Computed values

Formula & Symmetry & Method & Result \\
\hline
Cu$_2$CaGe$_2$ & P4/nmm & DFT-r2SCAN & electrons per atom (filled shells, Cu 3d) 9.7; band centre from the Fermi level (filled shells, Cu 3d) -3.46 eV; electrons per atom (filled shells, Ge 4s) 1.6; band centre from the Fermi level (filled shells, Ge 4s) -8.60 eV; electrons per atom (filled shells, Ge 4p) 3.4; band centre from the Fermi level (filled shells, Ge 4p) -3.04 eV \\
InMg$_2$N & R$\bar{3}$m & DFT-r2SCAN & electrons per atom (filled shells, In 5s) 1.4; band centre from the Fermi level (filled shells, In 5s) -4.95 eV; electrons per atom (filled shells, In 5p) 2.3; band centre from the Fermi level (filled shells, In 5p) -2.84 eV; electrons per atom (filled shells, N 2p) 5.1; band centre from the Fermi level (filled shells, N 2p) -2.83 eV \\
C$_{12}$H$_8$Cl$_3$NO$_2$S & P$\bar{1}$ & r2SCAN+rVV10 & electrons per atom (filled shells, N 2p) 4.0; band centre from the valence band top (filled shells, N 2p) -4.71 eV; electrons per atom (filled shells, S 3p) 1.6; band centre from the valence band top (filled shells, S 3p) -7.16 eV; electrons per atom (filled shells, Cl 3p) 5.0; band centre from the valence band top (filled shells, Cl 3p) -2.74 eV \\
ZrInF$_5$ & P2$_1$/c & DFT-r2SCAN & electrons per atom (filled shells, In 5s) 1.8; band centre from the valence band top (filled shells, In 5s) -1.19 eV; electrons per atom (filled shells, In 5p) 0.5; band centre from the valence band top (filled shells, In 5p) -3.66 eV; electrons per atom (filled shells, Zr 4d) 1.5; band centre from the valence band top (filled shells, Zr 4d) -5.67 eV \\
BaYCuTeS2 & Cmcm & r2SCAN+rVV10 & electrons per atom (filled shells, Ba 5p) 6.0; band centre from the valence band top (filled shells, Ba 5p) -13.51 eV; electrons per atom (filled shells, Y 4d) 1.9; electrons per atom (filled shells, Cu 3d) 9.8; band centre from the valence band top (filled shells, Cu 3d) -2.29 eV; electrons per atom (filled shells, Te 5s) 1.7 \\
Na$_2$HgS$_2$O$_8$ & C2/c & DFT-r2SCAN & electrons per atom (filled shells, Hg 5d) 9.9; band centre from the valence band top (filled shells, Hg 5d) -4.53 eV; electrons per atom (filled shells, S 3p) 1.2; band centre from the valence band top (filled shells, S 3p) -6.31 eV; electrons per atom (filled shells, O 2p) 4.9; band centre from the valence band top (filled shells, O 2p) -3.09 eV \\
Pt$_3$NiLa$_2$As$_4$ & P$\bar{4}$m2 & DFT-r2SCAN & electrons per atom (filled shells, La 5d) 2.2; band centre from the Fermi level (filled shells, La 5d) -3.06 eV; electrons per atom (filled shells, La 4f) 0.2; band centre from the Fermi level (filled shells, La 4f) -2.00 eV; electrons per atom (filled shells, Ni 3d) 8.9; band centre from the Fermi level (filled shells, Ni 3d) -1.52 eV \\
SnVNb$_{14}$ & P4/mmm & DFT-r2SCAN & electrons per atom (filled shells, Nb 4d) 4.3; band centre from the Fermi level (filled shells, Nb 4d) -1.75 eV; electrons per atom (filled shells, V 3d) 3.7; band centre from the Fermi level (filled shells, V 3d) -1.39 eV; electrons per atom (filled shells, Sn 5s) 1.2; band centre from the Fermi level (filled shells, Sn 5s) -8.55 eV \\
CeTlSe$_2$ & R$\bar{3}$m & r2SCAN+rVV10 & electrons per atom (filled shells, Tl 6s) 1.9; band centre from the valence band top (filled shells, Tl 6s) -5.14 eV; electrons per atom (filled shells, Tl 6p) 0.9; electrons per atom (filled shells, Ce 5d) 1.7; electrons per atom (filled shells, Ce 4f) 1.2; band centre from the valence band top (filled shells, Ce 4f) -0.23 eV \\
Mn$_3$GeC & Pm$\bar{3}$m & DFT-r2SCAN & electrons per atom (filled shells, Mn 3d) 5.6; band centre from the Fermi level (filled shells, Mn 3d) -2.93 eV; electrons per atom (filled shells, Ge 4s) 1.6; band centre from the Fermi level (filled shells, Ge 4s) -9.28 eV; electrons per atom (filled shells, Ge 4p) 3.3; band centre from the Fermi level (filled shells, Ge 4p) -3.69 eV \\
Ga$_3$Mg$_8$Ge$_2$ & Cmmm & DFT-r2SCAN & electrons per atom (filled shells, Ge 4p) 4.4; band centre from the Fermi level (filled shells, Ge 4p) -2.55 eV \\
YPd2GeSi & P4/nmm & DFT-r2SCAN & electrons per atom (filled shells, Ge 4p) 2.8; band centre from the Fermi level (filled shells, Ge 4p) -3.68 eV; electrons per atom (filled shells, Si 3p) 2.9; band centre from the Fermi level (filled shells, Si 3p) -3.50 eV \\
Fe$_2$YO$_4$ & P$\bar{1}$ & r2SCAN+U & electrons per atom (filled shells, Y 4d) 1.2; band centre from the valence band top (filled shells, Y 4d) -4.21 eV; electrons per atom (filled shells, Fe 3d) 5.9; band centre from the valence band top (filled shells, Fe 3d) -5.16 eV; electrons per atom (filled shells, O 2p) 5.1; band centre from the valence band top (filled shells, O 2p) -3.94 eV \\
GaPdRuSc & F$\bar{4}$3m & DFT-r2SCAN & electrons per atom (filled shells, Sc 3d) 1.8; band centre from the Fermi level (filled shells, Sc 3d) -2.80 eV; electrons per atom (filled shells, Ru 4d) 7.6; band centre from the Fermi level (filled shells, Ru 4d) -2.15 eV; electrons per atom (filled shells, Pd 4d) 9.2; band centre from the Fermi level (filled shells, Pd 4d) -4.18 eV \\
C$_7$H$_5$MgNO$_5$ & P2$_1$/c & r2SCAN+rVV10 & electrons per atom (filled shells, O 2p) 4.9; band centre from the valence band top (filled shells, O 2p) -2.89 eV \\
Sn$_2$RhLa & Cmcm & DFT-r2SCAN & electrons per atom (filled shells, La 5d) 2.1; band centre from the Fermi level (filled shells, La 5d) -2.33 eV; electrons per atom (filled shells, La 4f) 0.2; band centre from the Fermi level (filled shells, La 4f) -1.57 eV; electrons per atom (filled shells, Rh 4d) 8.5; band centre from the Fermi level (filled shells, Rh 4d) -2.35 eV \\
ZnCu$_2$MgSr & Imm2 & DFT-r2SCAN & electrons per atom (filled shells, Cu 3d) 9.9; band centre from the Fermi level (filled shells, Cu 3d) -2.94 eV; electrons per atom (filled shells, Zn 3d) 10; band centre from the Fermi level (filled shells, Zn 3d) -7.48 eV \\
Ac₂NSBr & C2/m, No. 12 & r2SCAN+rVV10 & electrons per atom (filled shells, S 3p) 4.5; band centre from the valence band top (filled shells, S 3p) -2.18 eV; electrons per atom (filled shells, Br 4p) 5.2; band centre from the valence band top (filled shells, Br 4p) -3.72 eV \\
Ba3Au2Zn & P4/mmm & DFT-r2SCAN & electrons per atom (filled shells, Ba 5p) 6.0; band centre from the Fermi level (filled shells, Ba 5p) -14.25 eV; electrons per atom (filled shells, Au 5d) 9.9; band centre from the Fermi level (filled shells, Au 5d) -4.53 eV; electrons per atom (filled shells, Zn 3d) 10; band centre from the Fermi level (filled shells, Zn 3d) -7.21 eV \\
KFr$_4$F$_5$ & I4/m & DFT-r2SCAN & electrons per atom (filled shells, K 3p) 6.0; band centre from the valence band top (filled shells, K 3p) -10.56 eV; electrons per atom (filled shells, F 2p) 5.8; band centre from the valence band top (filled shells, F 2p) -0.59 eV \\
Ga$_{12}$Pt$_6$Sr & R$\bar{3}$m & DFT-r2SCAN & electrons per atom (filled shells, Pt 5d) 8.9; band centre from the Fermi level (filled shells, Pt 5d) -4.17 eV; electrons per atom (filled shells, Ga 4s) 1.1; band centre from the Fermi level (filled shells, Ga 4s) -7.04 eV; electrons per atom (filled shells, Ga 4p) 2.1; band centre from the Fermi level (filled shells, Ga 4p) -4.26 eV \\
Bi$_2$SnSe & P2$_1$/m & r2SCAN+rVV10 & electrons per atom (filled shells, Sn 5s) 1.8; band centre from the Fermi level (filled shells, Sn 5s) -6.55 eV; electrons per atom (filled shells, Sn 5p) 1.8; electrons per atom (filled shells, Bi 6s) 1.9; band centre from the Fermi level (filled shells, Bi 6s) -10.95 eV; electrons per atom (filled shells, Bi 6p) 3.1 \\
BiAgTi$_6$ & Amm2 & DFT-r2SCAN & electrons per atom (filled shells, Bi 6p) 3.8; band centre from the Fermi level (filled shells, Bi 6p) -4.01 eV \\
SnAu$_2$Ba$_2$As & P$\bar{6}$m2 & DFT-r2SCAN & electrons per atom (filled shells, Sn 5p) 3.6; band centre from the Fermi level (filled shells, Sn 5p) -1.75 eV; electrons per atom (filled shells, As 4s) 1.8; band centre from the Fermi level (filled shells, As 4s) -10.65 eV; electrons per atom (filled shells, As 4p) 4.4; band centre from the Fermi level (filled shells, As 4p) -2.47 eV \\
VAg$_2$SrS$_4$ & I222 & DFT-r2SCAN & electrons per atom (filled shells, Ag 4d) 9.8; band centre from the Fermi level (filled shells, Ag 4d) -4.30 eV; electrons per atom (filled shells, V 3d) 3.6; band centre from the Fermi level (filled shells, V 3d) -2.74 eV; electrons per atom (filled shells, S 3p) 4.9; band centre from the Fermi level (filled shells, S 3p) -3.49 eV \\
Sb2O2(SO4) & P21212 & r2SCAN+rVV10 & electrons per atom (filled shells, O 2p) 4.9; band centre from the valence band top (filled shells, O 2p) -3.30 eV \\
C$_{15}$H$_{18}$N$_2$O$_2$ & P1 & r2SCAN+rVV10 & electrons per atom (filled shells, N 2p) 3.7; band centre from the valence band top (filled shells, N 2p) -5.87 eV \\
Ba$_6$Sb$_2$I$_3$Cl & C2/m & r2SCAN+rVV10 & electrons per atom (filled shells, Ba 5p) 6.0; band centre from the Fermi level (filled shells, Ba 5p) -14.89 eV; electrons per atom (filled shells, Sb 5s) 1.8; band centre from the Fermi level (filled shells, Sb 5s) -8.83 eV; electrons per atom (filled shells, Sb 5p) 5.0; band centre from the Fermi level (filled shells, Sb 5p) -2.03 eV \\
NiZnGeO$_4$ & Cmcm & r2SCAN+U & electrons per atom (filled shells, Ge 4p) 1.0; band centre from the valence band top (filled shells, Ge 4p) -4.68 eV; electrons per atom (filled shells, O 2p) 5.2; band centre from the valence band top (filled shells, O 2p) -3.08 eV \\
Ga$_4$Cu$_2$Ba$_3$ & P$\bar{6}$m2 & DFT-r2SCAN & electrons per atom (filled shells, Ba 5p) 6.0; band centre from the Fermi level (filled shells, Ba 5p) -13.76 eV; electrons per atom (filled shells, Cu 3d) 9.8; band centre from the Fermi level (filled shells, Cu 3d) -2.87 eV; electrons per atom (filled shells, Ga 4s) 1.3; band centre from the Fermi level (filled shells, Ga 4s) -6.17 eV \\
PtY$_2$S & R$\bar{3}$m & DFT-r2SCAN & electrons per atom (filled shells, Y 4d) 2.0; band centre from the Fermi level (filled shells, Y 4d) -3.11 eV; electrons per atom (filled shells, Pt 5d) 9.0; band centre from the Fermi level (filled shells, Pt 5d) -3.59 eV; electrons per atom (filled shells, S 3p) 4.8; band centre from the Fermi level (filled shells, S 3p) -4.54 eV \\
Ag$_4$RhLa$_5$ & P4/mmm & DFT-r2SCAN & electrons per atom (filled shells, Ag 4d) 9.7; band centre from the Fermi level (filled shells, Ag 4d) -5.10 eV \\